Simulation summary

Formula & Symmetry & Theory & Result \\
\hline
monoclinic Pd4AgAl & C2/m, No. 12 & DFT-r2SCAN & density 10.29 g/cm³; energy above competing phases 22 meV/atom; cohesive energy 4.25 eV/atom; states at Fermi level 0.35 per eV per atom \\
orthorhombic AgZnGaS3 & C2221, No. 20 & DD-r2SCANH with spin-orbit coupling & excess of the least direct gap over the band gap by DD-r2SCANH 0.00 eV \\